Computed values

HISS predicts that vacant O site near the boundary between non-crystalline Al2O3 and non-crystalline In3GaZn2O8 (at a depth of 6.7 Å in amorphous In3GaZn2O8 from interface 2) (remark: one site in one model; shallow levels aren't counted; the defect moves or rebonds away from this site; a lower structure may be missing) has a stable charge across the gap of amorphous In3GaZn2O8 of 2 e.